Computed values

According to HSE06, a vanadium atom occupying a Bi lattice site in monoclinic BiSbTe$_3$ (#10) (ordered alloy) (remark: this charge state isn't settled) has a shortest V–Te bond length, q = -1 of 2.88 Å and an off-centre displacement of the V atom at charge -1 of 0.24 Å.